At the PBEsol level, Hf$_{2}$Si$_{4}$TaTi (space group Pmmm, No. 47) shows a density of electronic states g(E) within roughly 0.2 eV on either side of the Fermi level of 0.514 states/eV per atom.